Simulation summary

formula	symmetry	system	theory	remark	formation energy [eV]
cubic Pb1 Te2	Pa-3	V_Pb (q = 0), Pb-rich environment, 24 atoms per supercell	r2SCAN+rVV10+SOC	-	1.44
Mg3RhAg2	P-3m1	neutral Mg-on-Rh antisite, 48-atom cell, from the pure elements	MACE-MPA-0 (machine-learned potential)	-	1.15
BaGaSbF	P4/nmm	neutral F vacancy, 32-atom cell, from the pure elements	HSE	doubtful: it includes the strain energy of another functional's geometry	6.00
tetragonal P2 Pa1	P4/nmm	V_Pa (q = 0), P-rich environment, 24 atoms per supercell	GGA-PBEsol	-	2.33
monoclinic C2 N2 Pb1 S2	C2/c	V_N (q = 0), pure-element reservoirs, 28-atom supercell	LDA	doubtful: it includes the strain energy of another functional's geometry	3.20
rhombohedral ordered In1.5Ga0.5S1.5Se1.5	R3	V_Ga (q = 0), pure-element reservoirs, 40-atom supercell	r2SCAN+D4	-	4.12
InGaN2	Cc	neutral Ga vacancy (site 2 of 2), 32-atom cell, from the pure elements	GGA-PBEsol	-	7.52
CaYPd6	P-6m2	neutral Pd vacancy (site 1 of 2), 24-atom cell, from the pure elements	r2SCAN+SOC	-	1.15
tetragonal Ag4 Hf1 Sc1	P4/mmm	Ag_Sc (q = 0), pure-element reservoirs, 24-atom supercell	GGA-PBEsol	-	1.74
trigonal Bi5 Sb1 Te9	P3m1	V_Bi (q = 0) (site 1 of 5), pure-element reservoirs, 45-atom supercell	SOGGA	doubtful: it includes the strain energy of another functional's geometry	2.79
SnSi6	Cm	neutral Si vacancy (site 1 of 12), 42-atom cell, Sn-rich	LDA	doubtful: it includes the strain energy of another functional's geometry	1.54
monoclinic Ag8 Ga4 Sr1	C2/m	V_Ga (q = 0), pure-element reservoirs, 26-atom supercell	GGA-PBEsol	-	0.94
tetragonal Ba1 In6 Zn1	P4/mmm	V_In (q = 0) (next to 5 In), pure-element reservoirs, 32-atom supercell	r2SCAN+rVV10	-	0.39
hexagonal ordered Ba0.25Ca0.75Se	P6_3/mmc	Ca_i (q = 0), pure-element reservoirs, 48-atom supercell	GGA-PBEsol	doubtful	2.82
La2Ti2O7	C2/m	neutral O vacancy (site 1 of 3), 33-atom cell, from the pure elements	LDA	doubtful: it includes the strain energy of another functional's geometry	6.40
orthorhombic Cu6 In1 Si1	Pmm2	V_Cu (q = 0) (site 3 of 4), pure-element reservoirs, 32-atom supercell	r²SCAN	-	0.61
rhombohedral C3 Ga2 Ti5	R-3m	Ga_C (q = 0) (site 2 of 2), pure-element reservoirs, 40-atom supercell	MACE-MPA-0 (machine-learned potential)	-	4.49
Pb3TeO4I2	C2	neutral Pb vacancy (site 3 of 3), 30-atom cell, from the pure elements	r²SCAN	-	4.31
tetragonal Nb6 Rh1 W1	I4/mmm	Rh_Nb (q = 0) (8-fold site), pure-element reservoirs, 32-atom supercell	GGA-PBEsol	-	-0.53
monoclinic Ir1 La8 Pt2 Ru1	P2/m	V_La (q = 0) (next to 1 Ir and 2 Pt), pure-element reservoirs, 24-atom supercell	r²SCAN	-	2.41
NaIn2BiI6	R3	neutral Na-on-In antisite (site 1 of 2), 30-atom cell, from the pure elements	HSE	-	-1.67
hexagonal Ag6 Bi1 Mg1	P-6m2	V_Ag (q = 0) (site 1 of 2), pure-element reservoirs, 24-atom supercell	vdW-DF-cx	doubtful: it includes the strain energy of another functional's geometry	0.66
hexagonal Ni2 Pt3 Y1	P6/mmm	H_i (q = 0), pure-element reservoirs, 36-atom supercell	AM05	doubtful: it includes the strain energy of another functional's geometry	0.38
Ag1 Nb1 S4 Ta1	-	Ag_Nb (q = 0) in a sheet, pure-element reservoirs, 28-atom supercell	r2SCAN+SOC	-	4.74